reaction Ir(acac)3* → Ir(CH3C(O)CC(CH3)O)(acac)2* + H* on Ir(111) precovered with 23.6 B per nm², 1.61 nm² cell, acac: acetylacetonate by harmonic transition-state theory on optB88-vdW//rev-vdW-DF2 (remark: the same calculation in rev-vdW-DF2 missed its lab check on clean surfaces' barriers; the search may have missed a lower arrangement of the layer) → log10 of the forward rate constant in s⁻¹ at 200 °C -3.1, log10 of the forward rate constant in s⁻¹ at 300 °C -0.3, log10 of the forward rate constant in s⁻¹ at 400 °C 1.7, log10 of the probability of reaction per surface impingement from the gas at 300 °C -4.9
the reaction C2H6* → C2H5* + H* on Mo(111) by harmonic transition-state theory on RPBE//rev-vdW-DF2 (remark: the reactant is unbound in this method, so this means little) → log10 of the forward rate constant in s⁻¹ at 200 °C 5.3, log10 of the forward rate constant in s⁻¹ at 300 °C 6.5, log10 of the forward rate constant in s⁻¹ at 400 °C 7.3
CCCCHO* + O* → CCCCO* + OH* on Ru(10-11) by harmonic transition-state theory on RPBE//rev-vdW-DF2 → base-10 logarithm of the per-site forward rate constant in s⁻¹ at 200 °C and unit coverages -4.6, base-10 logarithm of the per-site forward rate constant in s⁻¹ at 300 °C and unit coverages -1.3, base-10 logarithm of the per-site forward rate constant in s⁻¹ at 400 °C and unit coverages 1.0, log₁₀(k_−1/s⁻¹), reverse step, per site with θ = 1 for each reacting adsorbate, T = 300 °C 3.3
Al(CH3)3Cl* → Al(CH3)2Cl* + CH3* on Rh(111) by harmonic transition-state theory on r2SCAN+rVV10//rev-vdW-DF2 (remark: the same calculation in rev-vdW-DF2 missed its lab check on barriers; a pose with a barely broken bond is lower; an earlier saddle may be higher; the slab's lower magnetic state isn't used) → log10 of the forward rate constant in s⁻¹ at 200 °C 11.9, log10 of the forward rate constant in s⁻¹ at 300 °C 12.2, log10 of the forward rate constant in s⁻¹ at 400 °C 12.3
reaction AlH2(CH3CH(CH3)O)* → AlH2* + CH3CH(CH3)O* on Al-terminated γ-TiAl(110) by harmonic transition-state theory on rev-vdW-DF2 (remark: this method missed its lab check on barriers) → log10 of the forward rate constant in s⁻¹ at 200 °C 7.3, log10 of the forward rate constant in s⁻¹ at 300 °C 8.2, log10 of the forward rate constant in s⁻¹ at 400 °C 8.9, log₁₀(k_−1/s⁻¹), reverse step, per site with θ = 1 for each reacting adsorbate, T = 300 °C 10.5, log10 of the probability of reaction per surface impingement from the gas at 300 °C 0.0
splitting of adsorbed Ta(NH3)F4 into adsorbed Ta(NH3)F3 and one fluorine adatom on the nitrogen-terminated (10-11) plane of epsilon-phase TaN by harmonic transition-state theory on r2SCAN+rVV10//rev-vdW-DF2 (remark: the same calculation in rev-vdW-DF2 missed its lab check on barriers; the barrier may be too low, as DFT didn't follow the whole path) → log10 of the forward rate constant in s⁻¹ at 200 °C 9.5, log10 of the forward rate constant in s⁻¹ at 300 °C 10.1, log10 of the forward rate constant in s⁻¹ at 400 °C 10.5, log₁₀(k_−1/s⁻¹), reverse step, per site with θ = 1 for each reacting adsorbate, T = 300 °C 5.8
dissociation of SiH2N(C(CH3)(NCH3))(CH3)* into Me-amd* and SiH2* on the Si-terminated IrSi(011) surface (axes b < a < c), Me-amd: N,N'-dimethylacetamidinate by harmonic transition-state theory on r2SCAN+rVV10//rev-vdW-DF2 (remark: the same calculation in rev-vdW-DF2 missed its lab check on barriers) → log10 of the forward rate constant in s⁻¹ at 200 °C 7.5, log10 of the forward rate constant in s⁻¹ at 300 °C 8.4, log10 of the forward rate constant in s⁻¹ at 400 °C 9.0, log₁₀(k_−1/s⁻¹), reverse step, per site with θ = 1 for each reacting adsorbate, T = 300 °C 7.3
CF3C(O)2CHC(O)CF2O* dissociation to CF3C(O)2CHC(O)CFO* + F* at the (111) surface of copper by harmonic transition-state theory on RPBE//rev-vdW-DF2 (remark: the saddle is mainly another motion than the bond's breaking) → log10 of the forward rate constant in s⁻¹ at 200 °C 10.8, log10 of the forward rate constant in s⁻¹ at 300 °C 11.1, log10 of the forward rate constant in s⁻¹ at 400 °C 11.3, log₁₀(k_−1/s⁻¹), reverse step, per site with θ = 1 for each reacting adsorbate, T = 300 °C 3.4
reaction AlH(N(CH3)3)* → Al(N(CH3)3)* + H* on Al-terminated Al3Ta(110) by harmonic transition-state theory on rev-vdW-DF2 (remark: this method missed its lab check on barriers; the saddle has no imaginary mode on a rigid slab) → log10 of the forward rate constant in s⁻¹ at 200 °C 8.0, log10 of the forward rate constant in s⁻¹ at 300 °C 8.9, log10 of the forward rate constant in s⁻¹ at 400 °C 9.5, log₁₀(k_−1/s⁻¹), reverse step, per site with θ = 1 for each reacting adsorbate, T = 300 °C 11.8
formation of SiH* and an adsorbed iodine atom from SiHI* on silicon-terminated C49-type TiSi2(021) (Miller indices for a < c < b) by harmonic transition-state theory on optB88-vdW//rev-vdW-DF2 (remark: the same calculation in rev-vdW-DF2 missed its lab check on barriers) → log10 of the forward rate constant in s⁻¹ at 200 °C 11.1, log10 of the forward rate constant in s⁻¹ at 300 °C 11.4, log10 of the forward rate constant in s⁻¹ at 400 °C 11.6, log₁₀(k_−1/s⁻¹), reverse step, per site with θ = 1 for each reacting adsorbate, T = 300 °C 5.5